We ran B3LYP on stannite copper cadmium tin selenide (I4̄2m, #121) and found that its theoretical E_LUMO − E_HOMO is 0.829 eV. We ran DFT-PBEsol on tetragonal ordered Zr₀.₅Hf₀.₅O₂ (I4₁/a, #88) and found that its E_f is -3.59 eV per atom. When a neutral Si vacancy (site 2 of 2) in PdNiSi2 (Pmn21) (32-atom cell) is calculated with DFT-PBE, the N(E) within ~0.4 eV of EF is 0.290 states/eV per atom. We ran DFT-PBE on trigonal WSiC₂ (P3m1, #156) and found that its N(E) within ~0.4 eV of EF is 0.391 states/eV per atom.